Computed values

We ran HSE06 on PbPtTi in F-43m (constrained to the HfPtPb lattice) and found that its arithmetic mean of the Voigt and Reuss shear moduli is 43.71 GPa, its aggregate Young's modulus Y (VRH) is 114.5 GPa, its single-crystal elastic constant C11 is 152.2 GPa, its single-crystal elastic constant C12 is 74.89 GPa, its single-crystal elastic constant C44 is 47.44 GPa and its polycrystalline Poisson's ratio ν (Hill average) is 0.310.

When Cs2MnF6 in P-3m1 is calculated with PBEsol (remark: doubtful), the electron effective mass m* is 9.08 m_0.